First-principles data

Lu2Cl3I3 in P-6 / PET-MAD-S 1.6 (machine-learned potential) (remark: without LO-TO splitting) / top optical phonon: 283 cm-1
hexagonal ZnMgSi in P-62m, #189 / r2SCAN-L / energy of formation: 0.08 eV/atom
rhombohedral HfBaP2 in R-3m, #166 / HSE (remark: doubtful: it includes the strain energy of another functional's geometry) / energy of formation: -1.26 eV/atom
monoclinic InCd2LiTe3Se in Cm, #8 / GGA-PBEsol / hole mass (harmonic mean over directions): 0.251 m_e / shear modulus (Hill average): 12.73 GPa / Young's modulus (Hill average): 33.98 GPa / highest zone-centre vibration of the computed cell: 344.7 cm⁻¹ / energy of mixing from LiCd2InTe4 and LiCd2InSe4 in the I-42m structure: 4.738 meV/atom / Poisson's ratio (Hill average): 0.334
SnSi3 in Cm / HSE / calculated band gap: 0.83 eV
rhombohedral ordered Mg0.2Cd0.8Te in R3m, #160, under uniaxial strain of +2.25% in the [1-100] direction, other dimensions fixed / r²SCAN / energy relative to the unstrained cell: 3.407 meV/atom / uniaxial stress, positive in tension: 1.365 GPa
tetragonal Ga2Ru2LuB in P4/mmm, #123 / r²SCAN / resistivity from phonons at 300 K (in the basal plane): 28.37 μΩ cm / resistivity from phonons at 300 K (along c): 29.85 μΩ cm / electron-phonon coupling constant λ: 0.317 / electrons' mean free path at 300 K: 8.300 nm
orthorhombic AlZn2PdLa in Imm2, #44 / GGA-PBEsol / lowest optical phonon at the zone centre (negative if imaginary): 76.80 cm⁻¹
rhombohedral NbBiPb2O6 in R3, #146, with the lattice vectors of Sn2BiNbO6 / rVV10 / lowest optical phonon at the zone centre (negative if imaginary): 61.59 cm⁻¹
tetragonal GaScBa in P4/nmm, #129 / revTPSS / volume: 30.0 Å³/atom
hexagonal InPd3 in P6_3/mmc, #194 / PET-MAD-S 1.6 (machine-learned potential) / volume: 16.0 Å³/atom
tetragonal Pt8Ta in I4/mmm, #139, under uniaxial strain of +1.6% in the [100] direction, other dimensions fixed / EAM (force field) / lowest optical phonon at the zone centre (negative if imaginary): 66.54 cm⁻¹
zinc-blende CoN, at p = 9 GPa / GGA-PBEsol (remark: without LO-TO splitting) / top optical phonon: 675 cm-1
GaAlP2 in I-42d, -1.5% biaxial strain in the (001) plane / r²SCAN / volume: 20.0 Å³/atom
Cd2Zn3S3Se2 in Imm2, +2% biaxial strain in the (010) plane / GGA-PBEsol / calculated smallest direct gap: 0.960 eV
monoclinic Li3H3I2ClBr3 in Cm, #8 / DD-r2SCANH+SOC / calculated smallest direct gap: 6.823 eV
trigonal Sc2O2Se in P-3m1, #164 / r²SCAN / energy of formation: -3.23 eV/atom
CsKRb2Te2 in P-3m1 / LDA / calculated smallest direct gap: 1.571 eV
VGeO4 in I-4, -2% uniaxial strain along [001] / r²SCAN / volume: 17.8 Å³/atom
rhombohedral CaAsS3 in R-3, #148 / SCAN / mean electron mass: 0.79 m_e
W3MoSi8 in P4/mmm / AM05 (remark: doubtful: it includes the strain energy of another functional's geometry) / energy of formation: -0.54 eV/atom
rhombohedral IrCdF6 in R-3, #148 / r²SCAN / density: 6.223 g/cm³
cubic RhTiAs in F-43m, #216 / LDA+SOC / calculated smallest direct gap: 1.522 eV
tetragonal Cd3SeTe2 in P-4m2, #115 / r²SCAN / lowest optical phonon at the zone centre (negative if imaginary): 26.99 cm⁻¹ / mean lattice thermal conductivity at 300 K: 4.121 W/(m K) / lattice thermal conductivity across the c axis at 300 K: 4.333 W/(m K) / lattice thermal conductivity along the c axis at 300 K: 3.696 W/(m K) / mean lattice thermal conductivity at 300 K with a single isotope of each element: 4.175 W/(m K)